{"formula": "Pt2RhSc", "sg": "P4/mmm, no. 123", "xc": "DFT-LDA", "lowest optical phonon frequency at Γ (imaginary shown as negative) [cm-1]": 124.6}
{"formula": "IBrCl2", "sg": "P-1", "xc": "MACE-MPA-0+D3(BJ) (machine-learned potential)", "remark": "doubtful: it relaxed to a cell whose proportions differ from the given one's by over 8%", "lowest optical phonon frequency at Γ (imaginary shown as negative) [cm-1]": 37.50}
{"formula": "L10 FeNi", "case": "+1% biaxial strain in the (110) plane", "xc": "vdW-DF2", "lowest optical phonon frequency at Γ (imaginary shown as negative) [cm-1]": 165.0}
{"formula": "Mo2Ta2CN", "sg": "Pm, no. 6", "xc": "DFT (PBEsol)", "lowest optical phonon frequency at Γ (imaginary shown as negative) [cm-1]": 134.6, "EPC constant λ": 0.443, "electron mean free path λ (300 K) [nm]": 6.558}
{"formula": "Cs2GeCl2I2", "sg": "I4/mmm, no. 139", "case": "on the lattice of Cs2SnCl2I2", "xc": "r2SCAN meta-GGA", "lowest optical phonon frequency at Γ (imaginary shown as negative) [cm-1]": -182.7}
{"formula": "TaZrSi", "sg": "I4/mmm, no. 139", "xc": "HSE12", "lowest optical phonon frequency at Γ (imaginary shown as negative) [cm-1]": 141.3}
{"formula": "BiLi3Te4", "sg": "Cmmm, no. 65", "xc": "HSE06 hybrid DFT", "lowest optical phonon frequency at Γ (imaginary shown as negative) [cm-1]": 40.00}
{"formula": "GeSe", "sg": "Pmn21", "xc": "r2SCAN+rVV10", "lowest optical phonon frequency at Γ (imaginary shown as negative) [cm-1]": 62.30}